rev-vdW-DF2 predicts that MoO2(CH3)Cl adsorbed on Mo(110) has a longest carbon-hydrogen bond length in the adsorbate of 1.15 Å, a d(Mo–Cl) in the adsorbate of 2.51 Å and a longest molybdenum-oxygen bond length in the adsorbate of 2.24 Å.